Computed values

r2SCAN+rVV10 gives C4H11NO2S (Pmn21) a nearest-neighbour H–N distance of 1.02 Å, a nearest-neighbour C–H distance of 1.09 Å, a nearest-neighbour O–S distance of 1.45 Å and a minimum C–C interatomic distance of 1.52 Å.

r2SCAN+rVV10 predicts that LiInNpBr6 (P-31c) has a nearest-neighbour Li–Br distance of 2.74 Å, a nearest-neighbour Np–Br distance of 2.77 Å and a nearest-neighbour In–Br distance of 3.17 Å.

r²SCAN predicts that CaZnSn (Pnma) has a nearest-neighbour Zn–Sn distance of 2.73 Å and a nearest-neighbour Ca–Zn distance of 3.14 Å.

r²SCAN predicts that Ba2CaAu2 (P4/mbm) has a nearest-neighbour Ca–Au distance of 3.30 Å and a nearest-neighbour Ba–Au distance of 3.32 Å.

r²SCAN gives BaCo2Ga6Al3 (P6/mmm) a nearest-neighbour Co–Al distance of 2.26 Å, a nearest-neighbour Co–Ga distance of 2.55 Å and a nearest-neighbour Ba–Ga distance of 3.49 Å.

r²SCAN predicts that WMo15 (Cmmm) has a minimum Mo–Mo interatomic distance of 2.73 Å and a nearest-neighbour W–Mo distance of 2.73 Å.

r²SCAN predicts that LiCePu2S4 (P2/m) has a nearest-neighbour Li–S distance of 2.79 Å, a nearest-neighbour Pu–S distance of 2.81 Å and a nearest-neighbour Ce–S distance of 2.84 Å.

r²SCAN gives Mg2Pd3Ga2 (C2/m) a nearest-neighbour Pd–Ga distance of 2.49 Å and a nearest-neighbour Mg–Pd distance of 2.65 Å.

r²SCAN predicts that Pt2Cu2P (Ccc2) has a nearest-neighbour Cu–P distance of 2.31 Å and a nearest-neighbour Pt–P distance of 2.33 Å.

r2SCAN+rVV10 gives Na6SrBr8 (Fm-3m) a nearest-neighbour Na–Br distance of 2.97 Å and a nearest-neighbour Sr–Br distance of 3.00 Å.

r²SCAN gives ScRu6Ga5 (Cmmm) a nearest-neighbour Ru–Ga distance of 2.55 Å and a nearest-neighbour Sc–Ru distance of 2.69 Å.

r²SCAN gives Ba2NdPaO6 (Fm-3m) a nearest-neighbour Pa–O distance of 2.17 Å, a nearest-neighbour Nd–O distance of 2.32 Å and a nearest-neighbour Ba–O distance of 3.18 Å.

r²SCAN predicts that copper(II) metaphosphate (C2/c) has a nearest-neighbour P–O distance of 1.49 Å and a nearest-neighbour Cu–O distance of 1.91 Å.

r2SCAN+rVV10 predicts that TbNpPo4 (Imm2) has a minimum Po–Po interatomic distance of 3.14 Å, a nearest-neighbour Tb–Po distance of 3.14 Å and a nearest-neighbour Np–Po distance of 3.18 Å.

r2SCAN+U+rVV10 predicts that TlCo2Br6 (C2/c) has a nearest-neighbour Co–Br distance of 2.40 Å and a nearest-neighbour Tl–Br distance of 2.84 Å.

r²SCAN predicts that Zr3IrZn2 (P-3m1) has a nearest-neighbour Zr–Ir distance of 2.86 Å and a nearest-neighbour Zr–Zn distance of 2.86 Å.

r²SCAN predicts that Fr4Pa3Si4O17 (C2/m) has a nearest-neighbour Si–O distance of 1.63 Å, a nearest-neighbour Pa–O distance of 2.09 Å and a nearest-neighbour Fr–O distance of 3.03 Å.

r2SCAN+rVV10 predicts that BiIn2GaSe6 (C2/c) has a nearest-neighbour Ga–Se distance of 2.42 Å, a nearest-neighbour In–Se distance of 2.56 Å and a nearest-neighbour Bi–Se distance of 2.90 Å.

r²SCAN gives KAgF3 (Pnma) a nearest-neighbour Ag–F distance of 2.08 Å and a nearest-neighbour K–F distance of 2.68 Å.

r2SCAN+rVV10 predicts that RbAuGa2Br8 (P-3) has a nearest-neighbour Ga–Br distance of 2.34 Å, a nearest-neighbour Au–Br distance of 2.83 Å and a nearest-neighbour Rb–Br distance of 3.83 Å.

r2SCAN+rVV10 gives Ba3Sr3Bi2N2 (P63/mmc) a nearest-neighbour Sr–N distance of 2.60 Å, a nearest-neighbour Ba–N distance of 2.69 Å, a nearest-neighbour Ba–Bi distance of 3.75 Å and a nearest-neighbour Sr–Bi distance of 3.75 Å.

r2SCAN+U predicts that hexagonal YMO (P63cm) has a nearest-neighbour Mn–O distance of 1.87 Å and a nearest-neighbour Y–O distance of 2.27 Å.

r²SCAN gives RbV2O6H (C2/c) a nearest-neighbour O–H distance of 1.19 Å, a nearest-neighbour V–O distance of 1.60 Å and a nearest-neighbour Rb–O distance of 2.79 Å.

r²SCAN predicts that Li4Tl3Sn (I4/mmm) has a nearest-neighbour Li–Tl distance of 2.98 Å and a nearest-neighbour Li–Sn distance of 2.99 Å.

r2SCAN+U predicts that K4Fe4(PO4)5 (Cc) has a nearest-neighbour P–O distance of 1.51 Å, a nearest-neighbour Fe–O distance of 1.90 Å and a nearest-neighbour K–O distance of 2.68 Å.

r2SCAN+U predicts that CuMn3Cr2(PO4)6 (P1) has a nearest-neighbour P–O distance of 1.49 Å, a nearest-neighbour Mn–O distance of 1.85 Å, a nearest-neighbour Cu–O distance of 1.89 Å and a nearest-neighbour Cr–O distance of 2.00 Å.

r2SCAN+U gives BaMn2FeSi2O9 (C2) a nearest-neighbour Si–O distance of 1.61 Å, a nearest-neighbour Fe–O distance of 1.87 Å, a nearest-neighbour Mn–O distance of 1.89 Å and a nearest-neighbour Ba–O distance of 2.71 Å.

r²SCAN predicts that TaAsO4 (Pnna) has a nearest-neighbour As–O distance of 1.81 Å and a nearest-neighbour Ta–O distance of 1.88 Å.

r²SCAN predicts that AgPtO3 (R-3) has a nearest-neighbour Pt–O distance of 1.99 Å and a nearest-neighbour Ag–O distance of 2.24 Å.

r²SCAN gives Ca3Ni4Ga7 (C2/m) a nearest-neighbour Ni–Ga distance of 2.40 Å and a nearest-neighbour Ca–Ni distance of 2.90 Å.

r2SCAN+rVV10 predicts that C14H12Cl2F3NO5 (P1) has a nearest-neighbour H–N distance of 1.02 Å, a nearest-neighbour C–H distance of 1.08 Å, a nearest-neighbour C–O distance of 1.21 Å, a nearest-neighbour C–F distance of 1.34 Å, a minimum C–C interatomic distance of 1.38 Å and a nearest-neighbour C–Cl distance of 1.73 Å.

r2SCAN+rVV10 predicts that InSnF3 (Cm) has a nearest-neighbour Sn–F distance of 2.06 Å and a nearest-neighbour In–F distance of 2.28 Å.